Calculations on orthorhombic Ag2Au3Zn6 (space group Cmmm) with DFT (r2SCAN) yield an Im ε_inter at ħω = 3 eV of 9.3 and an Im ε_inter at ħω = 5 eV of 3.5.

With DFT (r2SCAN), we obtain for cubic Sc7Al (space group Fm-3m) an Im ε_inter at ħω = 3 eV of 9.7 and an Im ε_inter at ħω = 5 eV of 4.9.

Calculations on tetragonal CaPdIn6 (space group P4/mmm) with DFT (r2SCAN) yield an Im ε_inter at ħω = 0.5 eV of 60, an Im ε_inter at ħω = 0.75 eV of 36, an Im ε_inter at ħω = 1 eV of 27, an Im ε_inter at ħω = 1.25 eV of 32, an Im ε_inter at ħω = 1.5 eV of 27 and an Im ε_inter at ħω = 2 eV of 33.

Calculations on hexagonal SrZn2Al3 (space group P6/mmm) with DFT (r2SCAN) yield an Im ε_inter at ħω = 0.5 eV of 73, an Im ε_inter at ħω = 0.75 eV of 54, an Im ε_inter at ħω = 1 eV of 33, an Im ε_inter at ħω = 1.25 eV of 21, an Im ε_inter at ħω = 1.5 eV of 21 and an Im ε_inter at ħω = 2 eV of 26.

With DFT (r2SCAN), we obtain for orthorhombic CaNi2Al3 (space group Cmcm) an Im ε_inter at ħω = 3 eV of 14 and an Im ε_inter at ħω = 5 eV of 6.9.

With DFT (r2SCAN), we obtain for tetragonal PrMg12 (space group I4/mmm) an Im ε_inter at ħω = 3 eV of 6.2 and an Im ε_inter at ħω = 5 eV of 1.1.

Calculations on orthorhombic RhPtAuIn (space group Pmmm) with DFT (r2SCAN) yield an Im ε_inter at ħω = 3 eV of 13 and an Im ε_inter at ħω = 5 eV of 6.7.

With DFT (r2SCAN), we obtain for tetragonal CrFeNi2 (space group I-4m2) an Im ε_inter at ħω = 3 eV of 22 and an Im ε_inter at ħω = 5 eV of 6.1.

Calculations on tetragonal ordered YNi2As0.5P1.5 (space group P-4m2) with DFT (r2SCAN) yield an Im ε_inter at ħω = 3 eV of 13 and an Im ε_inter at ħω = 5 eV of 9.9.

With DFT (r2SCAN), we obtain for tetragonal Ta2OsB2 (space group P4/mnc) an Im ε_inter at ħω = 3 eV of 18 and an Im ε_inter at ħω = 5 eV of 14.

With r²SCAN+rVV10, we obtain for rhombohedral KUS2 (space group R-3m) an Im ε_inter at ħω = 0.5 eV of 16, an Im ε_inter at ħω = 0.75 eV of 6.7, an Im ε_inter at ħω = 1 eV of 4.7, an Im ε_inter at ħω = 1.25 eV of 2.8, an Im ε_inter at ħω = 1.5 eV of 4.7 and an Im ε_inter at ħω = 2 eV of 1.3.

With DFT (r2SCAN), we obtain for Ac5TlAl5 (space group P-6m2) an Im ε_inter at ħω = 3 eV of 18 and an Im ε_inter at ħω = 5 eV of 3.8.

With DFT (r2SCAN), we obtain for cubic CrAg7 (space group Fm-3m) an Im ε_inter at ħω = 3 eV of 2.7 and an Im ε_inter at ħω = 5 eV of 4.6.

Calculations on monoclinic Mg4In2Ga3 (space group C2/m) with DFT (r2SCAN) yield an Im ε_inter at ħω = 3 eV of 7.5 and an Im ε_inter at ħω = 5 eV of 1.5.

With DFT (r2SCAN), we obtain for tetragonal Sc4CuZn (space group P4/mmm) an Im ε_inter at ħω = 3 eV of 8.9 and an Im ε_inter at ħω = 5 eV of 5.4.

With DFT (r2SCAN), we obtain for monoclinic AgZnGa2 (space group C2/c) an Im ε_inter at ħω = 0.5 eV of 124, an Im ε_inter at ħω = 0.75 eV of 92, an Im ε_inter at ħω = 1 eV of 61, an Im ε_inter at ħω = 1.25 eV of 53, an Im ε_inter at ħω = 1.5 eV of 47 and an Im ε_inter at ħω = 2 eV of 30.